Relaxed structures from a DFT study of B on C's site next to O on C's site in C (Fd-3m)

They can include metastable forms and reference structures, such as a clean host or a free molecule. Learned potentials proposed many of the starting structures, and made any amorphous part.

A periodic cell (BC254O, charge -1, net moment 2 μB), relaxed in HSE06:
256
Lattice="-7.0913 7.0913 7.0913 7.0913 -7.0913 7.0913 7.0913 7.0913 -7.0913" pbc="T T T"
C 7.089 5.321 -5.319
C 6.203 4.433 -4.433
C 9.732 4.441 -4.412
C 4.434 6.207 -4.434
C 7.087 3.546 -3.545
C 5.318 5.319 -3.547
C 8.841 5.339 -3.545
C 3.549 7.094 -3.547
C 10.48 3.692 -3.387
C 2.663 2.658 -2.658
C 6.203 2.658 -2.658
C 4.433 4.429 -2.663
C 7.966 4.436 -2.654
C 2.664 6.207 -2.662
C 6.202 6.207 -2.66
C 4.433 7.979 -2.66
C 2.659 9.75 -2.658
C 9.728 2.671 -2.641
C 3.548 1.77 -1.77
C 7.087 1.772 -1.77
C 10.627 1.777 -1.774
C 1.78 3.546 -1.77
C 5.318 3.543 -1.773
C 8.838 3.545 -1.75
C 3.548 5.313 -1.779
C 7.086 5.32 -1.771
C 5.317 7.09 -1.774
C 3.545 8.863 -1.773
C 1.772 10.635 -1.772
C 2.662 0.883 -0.883
C 6.204 0.885 -0.885
C 9.745 0.893 -0.885
C 0.898 2.658 -0.877
C 4.432 2.657 -0.885
C 7.963 2.661 -0.873
C 2.662 4.429 -0.887
C 6.201 4.429 -0.886
C 4.431 6.192 -0.899
C 2.655 7.973 -0.894
C 4.434 9.747 -0.883
C 2.662 11.517 -0.878
C 3.547 -0.005 0.005
C 7.092 0 0.001
C 10.637 0.005 -0.004
C 1.779 1.773 0.006
C 5.318 1.771 0.003
C 8.859 1.774 0.004
C 0.001 3.546 0.002
C 3.547 3.544 0.002
C 7.083 3.544 0.007
C 1.771 5.314 -0.001
C 5.318 5.313 -0.005
C 3.547 7.069 -0.022
C 1.749 8.864 -0.02
C 3.55 10.623 0.012
C 1.774 12.406 0.004
C 2.662 -0.894 0.893
C 6.21 -0.886 0.889
C 9.755 -0.882 0.884
C 13.296 -0.884 0.883
C 0.888 0.886 0.886
C 4.433 0.884 0.889
C 7.977 0.888 0.889
C 11.524 0.889 0.883
C 2.662 2.657 0.89
C 6.201 2.659 0.891
C 9.75 2.66 0.887
C 0.884 4.429 0.887
C 4.432 4.431 0.887
C 7.975 4.432 0.89
C -0.89 6.205 0.889
C 2.654 6.196 0.883
C 6.202 6.199 0.879
C 0.875 7.973 0.883
C 4.418 7.956 0.87
C 2.641 9.731 0.877
C 0.887 11.52 0.89
C 3.389 8.706 1.626
C 3.55 -1.785 1.787
C 7.111 -1.76 1.774
C 10.64 -1.77 1.771
C 1.772 -0.001 1.775
C 5.319 -0.002 1.775
C 8.869 0.005 1.773
C 12.41 0.003 1.77
C 0 1.773 1.772
C 3.547 1.772 1.775
C 7.09 1.773 1.775
C 10.638 1.774 1.772
C -1.774 3.544 1.773
C 1.773 3.545 1.774
C 5.317 3.546 1.775
C 8.864 3.545 1.774
C -0.008 5.311 1.774
C 3.545 5.318 1.772
C 7.092 5.317 1.773
C -1.774 7.092 1.776
C 1.747 7.069 1.773
C 5.325 7.085 1.765
C -0.004 8.863 1.772
C -1.773 10.638 1.772
C 1.772 10.63 1.78
C 2.637 7.96 2.648
C 9.756 -2.657 2.658
C 6.244 -2.639 2.661
C 0.874 -0.875 2.661
C 4.434 -0.89 2.663
C 7.989 -0.878 2.659
C -0.889 0.89 2.659
C 2.659 0.886 2.66
C 6.205 0.886 2.66
C 9.754 0.89 2.658
C -2.66 2.659 2.659
C 0.886 2.659 2.659
C 4.432 2.659 2.66
C 7.977 2.66 2.66
C -0.891 4.427 2.66
C 2.658 4.431 2.659
C 6.205 4.434 2.66
C -2.659 6.204 2.662
C 0.872 6.192 2.658
C 4.432 6.209 2.657
C -0.889 7.977 2.661
C 0.883 9.749 2.661
C -2.658 9.751 2.659
C 5.318 -1.776 3.546
C 8.875 -1.766 3.546
C -0.007 0.007 3.545
C 3.545 0 3.547
C 7.092 0.001 3.545
C -1.774 1.774 3.545
C 1.773 1.773 3.545
C 5.317 1.773 3.544
C 8.864 1.773 3.545
C -3.544 3.544 3.547
C -0.001 3.544 3.546
C 3.547 3.547 3.544
C 7.091 3.547 3.545
C -1.774 5.316 3.548
C 1.767 5.314 3.545
C 5.318 5.323 3.543
C -3.544 7.089 3.548
C -0.004 7.089 3.547
C 3.536 7.093 3.542
C -1.773 8.863 3.547
C 1.769 8.867 3.543
C -3.543 10.636 3.544
C 7.118 -3.532 3.558
C 7.995 -2.649 4.433
C 2.655 -0.878 4.437
C 6.205 -0.888 4.433
C 0.885 0.889 4.432
C 4.433 0.887 4.431
C 7.976 0.886 4.43
C -0.887 2.659 4.433
C 2.662 2.66 4.429
C 6.202 2.66 4.428
C -2.659 4.43 4.435
C 0.886 4.43 4.431
C 4.433 4.436 4.43
C 7.979 4.433 4.432
C -4.429 6.201 4.436
C -0.888 6.203 4.434
C 2.654 6.204 4.425
C 6.206 6.212 4.425
C -2.659 7.975 4.435
C 0.885 7.979 4.431
C 4.401 7.992 4.418
C 6.25 -4.399 4.463
C 4.418 -2.643 4.454
C 7.107 -5.306 5.328
C 5.325 -3.537 5.325
C 3.547 -1.75 5.341
C 7.094 -1.771 5.32
C 1.772 0.004 5.32
C 5.317 0.002 5.32
C 8.863 -0.001 5.314
C 0.001 1.774 5.318
C 3.549 1.774 5.316
C 7.084 1.774 5.312
C -1.772 3.544 5.321
C 1.778 3.546 5.314
C 5.318 3.548 5.316
C -3.544 5.314 5.324
C 0.001 5.318 5.318
C 3.546 5.323 5.314
C 7.09 5.322 5.316
C -5.316 7.091 5.319
C -1.773 7.087 5.323
C 1.771 7.093 5.317
C 5.311 7.106 5.304
C 6.206 -6.198 6.198
C 4.432 -4.429 6.201
C 2.654 -2.655 6.214
C 6.202 -2.652 6.211
C 0.886 -0.886 6.205
C 4.431 -0.874 6.218
C 7.977 -0.886 6.204
C -0.887 0.886 6.206
C 2.664 0.89 6.203
C 6.202 0.887 6.202
C 0.898 2.66 6.197
C 4.434 2.661 6.203
C 7.965 2.658 6.194
C -0.881 4.43 6.205
C 2.663 4.435 6.201
C 6.205 4.435 6.203
C -6.204 6.205 6.205
C -2.657 6.198 6.212
C 0.888 6.206 6.204
C 4.434 6.212 6.198
C 7.09 -7.089 7.088
C 5.318 -5.316 7.087
C 3.545 -3.545 7.092
C 1.771 -1.771 7.096
C 5.318 -1.768 7.097
C 0.002 -0.001 7.09
C 3.548 0.007 7.097
C 7.086 -0.001 7.09
C -1.773 1.773 7.095
C 1.784 1.773 7.085
C 5.318 1.774 7.091
C 0.02 3.545 7.078
C 3.549 3.548 7.089
C 7.089 3.547 7.089
C -1.768 5.31 7.1
C 1.779 5.321 7.089
C 5.318 5.323 7.087
C 6.205 -4.432 7.976
C 4.432 -2.659 7.979
C 2.662 -0.886 7.981
C 0.904 0.886 7.968
C 4.433 0.89 7.981
C -0.847 2.658 7.958
C 2.665 2.661 7.976
C 6.203 2.66 7.977
C -2.649 4.413 7.997
C 0.898 4.435 7.975
C 4.434 4.435 7.975
C 3.547 -1.774 8.866
C 1.78 -0.003 8.864
C 0.027 1.761 8.851
C 3.549 1.774 8.866
C 1.781 3.547 8.863
C -1.679 3.556 8.854
C -0.842 0.855 9.718
O -2.353 2.72 9.69
C 2.662 -2.662 9.753
C 0.898 -0.895 9.752
C 2.663 0.885 9.752
C 0.898 2.66 9.75
C 1.779 -1.778 10.637
C 0.016 -0.009 10.625
B -1.707 1.792 10.618
C 1.779 1.772 10.638
C 0.891 0.887 11.523

A periodic cell (BC254O, charge -1), relaxed in HSE06:
256
Lattice="-7.0913 7.0913 7.0913 7.0913 -7.0913 7.0913 7.0913 7.0913 -7.0913" pbc="T T T"
C 7.088 5.321 -5.319
C 6.203 4.433 -4.433
C 9.732 4.441 -4.413
C 4.434 6.207 -4.434
C 7.965 6.216 -4.43
C 7.087 3.546 -3.545
C 5.318 5.319 -3.547
C 8.84 5.338 -3.545
C 3.548 7.094 -3.547
C 10.48 3.692 -3.386
C 2.663 2.658 -2.658
C 6.202 2.658 -2.659
C 4.432 4.429 -2.663
C 7.966 4.436 -2.654
C 2.664 6.207 -2.662
C 6.202 6.207 -2.66
C 4.433 7.979 -2.66
C 2.659 9.75 -2.658
C 9.728 2.671 -2.641
C 3.547 1.77 -1.77
C 7.087 1.772 -1.77
C 10.627 1.777 -1.775
C 1.78 3.546 -1.77
C 5.318 3.543 -1.773
C 8.837 3.545 -1.751
C 3.548 5.313 -1.779
C 7.085 5.32 -1.771
C 5.317 7.09 -1.774
C 3.545 8.863 -1.773
C 1.772 10.635 -1.772
C 2.662 0.883 -0.883
C 6.203 0.885 -0.885
C 9.745 0.893 -0.885
C 0.898 2.658 -0.878
C 4.432 2.657 -0.885
C 7.963 2.66 -0.873
C 2.662 4.429 -0.887
C 6.201 4.429 -0.886
C 9.745 4.436 -0.878
C 4.431 6.192 -0.899
C 2.655 7.973 -0.894
C 4.434 9.747 -0.883
C 2.662 11.517 -0.878
C 3.547 -0.005 0.005
C 7.092 0 0.001
C 10.637 0.005 -0.004
C 1.779 1.773 0.006
C 5.317 1.771 0.003
C 8.858 1.774 0.004
C 0.001 3.546 0.002
C 3.547 3.544 0.002
C 7.083 3.544 0.007
C 1.771 5.314 -0.001
C 5.318 5.313 -0.005
C 3.547 7.069 -0.022
C 1.749 8.864 -0.02
C 3.55 10.623 0.013
C 1.774 12.406 0.004
C 6.21 -0.886 0.889
C 9.755 -0.882 0.884
C 13.296 -0.884 0.883
C 0.888 0.886 0.886
C 4.432 0.884 0.889
C 7.977 0.888 0.889
C 11.524 0.889 0.883
C 2.662 2.657 0.89
C 6.201 2.659 0.891
C 9.749 2.66 0.887
C 0.884 4.429 0.887
C 4.432 4.431 0.887
C 7.975 4.432 0.889
C -0.89 6.205 0.889
C 2.654 6.196 0.883
C 6.202 6.199 0.879
C 0.874 7.973 0.883
C 4.418 7.956 0.87
C 2.641 9.731 0.878
C 0.887 11.521 0.889
C 3.388 8.705 1.626
C 3.55 -1.785 1.787
C 7.111 -1.759 1.774
C 10.64 -1.77 1.771
C 1.772 -0.001 1.774
C 5.319 -0.002 1.775
C 8.869 0.005 1.773
C 12.409 0.003 1.77
C 0 1.773 1.772
C 3.547 1.772 1.775
C 7.09 1.773 1.775
C 10.638 1.774 1.772
C 1.773 3.545 1.773
C 5.317 3.546 1.775
C 8.864 3.545 1.774
C -0.008 5.311 1.774
C 3.545 5.318 1.772
C 7.092 5.317 1.772
C -1.774 7.092 1.776
C 1.746 7.069 1.773
C 5.326 7.085 1.764
C -0.005 8.864 1.773
C 1.772 10.631 1.779
C 2.636 7.96 2.648
C 9.756 -2.657 2.658
C 6.245 -2.639 2.661
C 4.434 -0.89 2.663
C 7.989 -0.878 2.659
C -0.89 0.89 2.659
C 2.659 0.886 2.66
C 6.205 0.886 2.66
C 9.753 0.89 2.658
C -2.66 2.659 2.659
C 0.886 2.659 2.659
C 4.432 2.659 2.66
C 7.977 2.66 2.66
C -0.891 4.427 2.66
C 2.658 4.431 2.659
C 6.204 4.434 2.659
C -2.659 6.203 2.661
C 0.871 6.192 2.658
C 4.432 6.209 2.657
C -0.889 7.977 2.661
C 0.883 9.749 2.66
C -2.658 9.751 2.659
C 5.318 -1.776 3.546
C 8.875 -1.766 3.546
C -0.007 0.007 3.545
C 3.545 0 3.547
C 7.092 0.001 3.545
C -1.774 1.774 3.545
C 1.773 1.773 3.545
C 5.317 1.773 3.544
C 8.864 1.774 3.545
C -3.545 3.544 3.547
C -0.002 3.544 3.546
C 3.546 3.547 3.544
C 7.091 3.547 3.545
C -1.774 5.316 3.548
C 1.767 5.315 3.545
C 5.318 5.323 3.543
C -3.544 7.089 3.548
C -0.004 7.089 3.547
C 3.535 7.093 3.541
C -1.774 8.863 3.547
C 1.769 8.867 3.543
C -3.543 10.636 3.544
C 7.119 -3.532 3.558
C 7.995 -2.649 4.433
C 2.655 -0.879 4.436
C 6.205 -0.887 4.433
C 0.885 0.889 4.432
C 4.433 0.887 4.431
C 7.976 0.887 4.43
C -0.887 2.659 4.433
C 2.662 2.66 4.429
C 6.202 2.66 4.428
C -2.659 4.43 4.435
C 0.886 4.43 4.431
C 4.433 4.436 4.429
C 7.979 4.433 4.432
C -4.43 6.201 4.435
C -0.888 6.203 4.434
C 2.653 6.204 4.425
C 6.205 6.213 4.425
C -2.659 7.975 4.435
C 0.884 7.979 4.431
C 4.401 7.993 4.417
C 6.249 -4.399 4.463
C 4.418 -2.643 4.454
C 7.107 -5.306 5.327
C 5.326 -3.537 5.325
C 3.547 -1.75 5.341
C 7.094 -1.771 5.32
C 1.772 0.004 5.319
C 5.317 0.002 5.32
C 8.863 -0.001 5.314
C 0.001 1.774 5.318
C 3.549 1.774 5.316
C 7.084 1.774 5.312
C -1.772 3.544 5.321
C 1.778 3.546 5.313
C 5.318 3.548 5.316
C -3.545 5.314 5.324
C 0.001 5.318 5.318
C 3.546 5.323 5.314
C 7.09 5.323 5.316
C -5.316 7.091 5.319
C -1.773 7.087 5.323
C 1.771 7.093 5.317
C 5.31 7.107 5.303
C 6.205 -6.198 6.197
C 4.432 -4.429 6.201
C 6.202 -2.652 6.211
C 0.886 -0.886 6.205
C 4.431 -0.874 6.218
C 7.977 -0.886 6.204
C -0.887 0.886 6.206
C 2.664 0.89 6.203
C 6.202 0.887 6.202
C 0.898 2.66 6.197
C 4.434 2.661 6.203
C 7.965 2.658 6.194
C -0.881 4.43 6.205
C 2.663 4.435 6.201
C 6.204 4.436 6.203
C -6.204 6.205 6.205
C -2.658 6.198 6.212
C 0.887 6.206 6.204
C 4.434 6.212 6.198
C 7.09 -7.089 7.087
C 5.318 -5.316 7.087
C 3.545 -3.545 7.092
C 1.771 -1.771 7.096
C 5.318 -1.768 7.097
C 0.003 -0.001 7.09
C 3.548 0.007 7.097
C 7.085 -0.001 7.09
C -1.773 1.773 7.094
C 1.784 1.773 7.085
C 5.318 1.775 7.091
C 0.02 3.545 7.078
C 3.549 3.548 7.089
C 7.088 3.547 7.089
C -1.768 5.31 7.099
C 1.779 5.321 7.088
C 5.317 5.323 7.087
C 6.204 -4.432 7.976
C 4.432 -2.659 7.979
C 2.662 -0.886 7.98
C 0.904 0.886 7.968
C 4.432 0.89 7.981
C -0.847 2.658 7.957
C 2.665 2.661 7.975
C 6.203 2.66 7.977
C -2.649 4.414 7.996
C 0.898 4.435 7.974
C 4.434 4.435 7.975
C -4.429 6.197 7.984
C 5.317 -3.548 8.864
C 3.547 -1.774 8.866
C 1.78 -0.003 8.863
C 0.027 1.761 8.85
C 3.549 1.774 8.865
C 1.781 3.547 8.863
C 5.318 3.547 8.863
C -1.677 3.557 8.853
C -0.842 0.856 9.717
O -2.356 2.722 9.688
C 2.662 -2.662 9.752
C 0.898 -0.895 9.752
C 2.663 0.885 9.752
C 0.898 2.66 9.75
C 1.779 -1.778 10.637
C 0.016 -0.009 10.624
B -1.707 1.793 10.617
C 1.779 1.772 10.638
C 0.891 0.887 11.523

A periodic cell (BC254O, charge +1), relaxed in DD-r2SCAN (17.3% exact exchange):
256
Lattice="-7.0913 7.0913 7.0913 7.0913 -7.0913 7.0913 7.0913 7.0913 -7.0913" pbc="T T T"
C 6.203 6.205 -6.204
C 7.089 5.319 -5.317
C 5.317 7.091 -5.318
C 6.202 4.432 -4.431
C 4.431 6.205 -4.432
C 3.545 3.545 -3.545
C 7.087 3.546 -3.544
C 5.317 5.319 -3.545
C 3.545 7.092 -3.546
C 2.659 2.659 -2.658
C 6.202 2.659 -2.659
C 4.431 4.432 -2.659
C 7.973 4.433 -2.658
C 2.661 6.207 -2.66
C 6.203 6.205 -2.659
C 4.432 7.978 -2.66
C 3.545 1.773 -1.772
C 7.09 1.773 -1.773
C 10.63 1.764 -1.76
C 1.774 3.546 -1.771
C 5.317 3.545 -1.773
C 8.859 3.552 -1.768
C 3.544 5.319 -1.772
C 7.088 5.319 -1.772
C 5.317 7.092 -1.773
C 3.544 8.863 -1.775
C 2.658 0.887 -0.886
C 6.203 0.887 -0.886
C 9.742 0.887 -0.878
C 0.891 2.659 -0.881
C 4.431 2.659 -0.886
C 7.976 2.657 -0.885
C 2.659 4.432 -0.886
C 6.203 4.43 -0.888
C 0.886 6.206 -0.886
C 4.433 6.204 -0.887
C 2.657 7.977 -0.89
C -0.001 0 0.001
C 3.545 0.001 0
C 7.091 0.002 0
C 10.635 -0.001 0.003
C 1.775 1.773 0.004
C 5.318 1.773 0
C 8.86 1.772 0.005
C 0 3.546 0.003
C 3.545 3.545 0.001
C 7.09 3.546 0
C 1.771 5.317 0
C 5.318 5.314 -0.003
C 3.538 7.087 -0.004
C 1.764 8.858 -0.007
C 2.657 -0.885 0.886
C 6.205 -0.882 0.886
C 9.749 -0.887 0.888
C 0.886 0.887 0.887
C 4.431 0.888 0.887
C 7.975 0.887 0.889
C 11.522 0.886 0.888
C -0.887 2.659 0.888
C 2.659 2.659 0.888
C 6.204 2.659 0.887
C 9.749 2.659 0.889
C 0.885 4.432 0.888
C 4.431 4.43 0.886
C 7.977 4.431 0.887
C -0.888 6.207 0.889
C 2.658 6.201 0.886
C 6.203 6.197 0.879
C 0.881 7.977 0.886
C 4.441 7.974 0.886
C 2.651 9.755 0.88
C 0.884 11.525 0.886
C 3.488 8.815 1.717
C 3.546 -1.767 1.775
C 10.636 -1.773 1.774
C 1.771 0.001 1.774
C 5.318 0.003 1.773
C 8.863 0 1.773
C -0.001 1.773 1.774
C 3.545 1.774 1.774
C 7.089 1.773 1.774
C 10.636 1.772 1.774
C -1.774 3.545 1.774
C 1.772 3.545 1.774
C 5.318 3.545 1.773
C 8.863 3.545 1.774
C -0.001 5.319 1.773
C 3.545 5.316 1.774
C 7.091 5.316 1.773
C -1.774 7.092 1.774
C 1.767 7.087 1.767
C 5.326 7.079 1.768
C -0.004 8.863 1.773
C -1.775 10.636 1.774
C 1.766 10.635 1.775
C 2.652 -2.653 2.655
C 6.207 -2.659 2.67
C 9.751 -2.659 2.66
C 0.883 -0.884 2.658
C 4.431 -0.882 2.66
C 7.978 -0.886 2.662
C -0.888 0.886 2.659
C 2.658 0.888 2.66
C 6.204 0.888 2.66
C 9.749 0.886 2.66
C -2.66 2.659 2.66
C 0.885 2.659 2.66
C 4.431 2.659 2.66
C 7.976 2.659 2.66
C -0.888 4.432 2.66
C 2.657 4.43 2.66
C 6.204 4.431 2.66
C -2.66 6.205 2.66
C 0.884 6.204 2.662
C 4.431 6.202 2.66
C -0.889 7.978 2.66
C 2.657 7.974 2.67
C -2.66 9.75 2.66
C 0.881 9.75 2.66
C 5.316 -1.768 3.544
C 8.867 -1.77 3.547
C -0.002 0.001 3.547
C 3.544 0.003 3.547
C 7.09 0 3.546
C -1.774 1.773 3.546
C 1.771 1.773 3.546
C 5.317 1.773 3.546
C 8.863 1.773 3.545
C -3.546 3.545 3.545
C -0.002 3.545 3.546
C 3.545 3.545 3.547
C 7.09 3.545 3.546
C -1.774 5.319 3.545
C 1.768 5.314 3.547
C 5.318 5.317 3.547
C -3.546 7.091 3.546
C -0.002 7.092 3.546
C -1.775 8.864 3.546
C 1.767 8.866 3.544
C 3.488 -3.489 3.595
C 7.103 -3.54 3.555
C 1.764 -1.765 3.552
C 3.539 7.079 3.555
C 4.441 -2.659 4.436
C 7.985 -2.652 4.432
C 2.657 -0.882 4.434
C 6.205 -0.885 4.434
C 0.885 0.887 4.432
C 4.432 0.888 4.433
C 7.976 0.887 4.432
C -0.888 2.659 4.431
C 2.658 2.659 4.433
C 6.204 2.66 4.433
C 9.749 2.659 4.431
C -2.66 4.432 4.431
C 0.883 4.43 4.432
C 4.431 4.431 4.433
C 7.977 4.432 4.432
C -4.433 6.205 4.432
C -0.888 6.205 4.432
C 2.65 6.197 4.432
C 6.203 6.204 4.432
C -2.661 7.978 4.433
C 0.884 7.976 4.434
C 2.657 9.74 4.436
C 6.225 -4.399 4.453
C 4.398 7.957 4.453
C 7.097 -5.314 5.326
C 5.326 -3.54 5.331
C 3.538 -1.769 5.323
C 7.092 -1.771 5.321
C 1.771 0.002 5.32
C 5.317 0 5.318
C 8.862 -0.001 5.317
C -0.002 1.773 5.318
C 3.545 1.773 5.318
C 7.089 1.772 5.318
C -1.773 3.546 5.316
C 1.771 3.546 5.319
C 5.317 3.545 5.319
C 8.863 3.545 5.318
C -3.546 5.319 5.318
C 0 5.319 5.317
C 3.544 5.316 5.32
C 7.09 5.318 5.319
C -5.319 7.092 5.319
C -1.773 7.092 5.318
C 1.77 7.09 5.321
C 5.312 7.084 5.326
C 6.203 -6.204 6.206
C 4.431 -4.433 6.208
C 2.658 -2.659 6.209
C 6.203 -2.652 6.213
C 0.886 -0.887 6.205
C 4.433 -0.886 6.206
C -0.886 0.885 6.204
C 2.661 0.887 6.203
C 6.203 0.887 6.205
C -2.66 2.659 6.201
C 0.886 2.657 6.205
C 4.431 2.659 6.205
C 7.975 2.661 6.203
C -4.435 4.433 6.204
C -0.886 4.433 6.201
C 2.658 4.431 6.206
C 6.203 4.432 6.206
C -2.662 6.207 6.203
C 0.884 6.205 6.206
C 4.431 6.199 6.211
C 5.318 -5.319 7.093
C 3.545 -3.546 7.094
C 1.771 -1.772 7.093
C 5.318 -1.77 7.096
C 0 -0.002 7.09
C 3.544 0 7.091
C 7.088 -0.001 7.091
C -1.776 1.774 7.087
C 1.776 1.772 7.089
C 5.317 1.773 7.091
C -3.545 3.544 7.086
C 3.545 3.545 7.092
C 7.089 3.545 7.092
C 0.003 3.552 7.088
C -5.32 5.319 7.091
C -1.768 5.326 7.084
C 1.773 5.319 7.091
C 5.317 5.315 7.095
C 4.431 -2.659 7.98
C 2.659 -0.887 7.978
C 0.893 0.887 7.97
C 4.431 0.886 7.978
C -0.884 2.649 7.977
C 2.66 2.659 7.978
C 6.202 2.659 7.978
C -2.665 4.439 7.972
C 0.889 4.432 7.978
C 4.431 4.431 7.98
C -1.725 3.602 8.808
C 3.545 -1.773 8.865
C 1.774 -0.001 8.864
C 0.011 1.764 8.859
C 3.545 1.772 8.865
C 1.774 3.545 8.865
C 0.003 5.323 8.858
C -0.867 0.865 9.718
O -2.693 2.692 9.718
C 2.659 -2.661 9.751
C 0.891 -0.892 9.751
C 2.659 0.886 9.751
C 0.888 2.659 9.752
C 1.775 -1.776 10.637
C 0.006 -0.007 10.632
C 1.773 1.772 10.638
B -1.717 1.716 10.694
C 0.886 0.887 11.523
C 0.884 -0.886 13.296
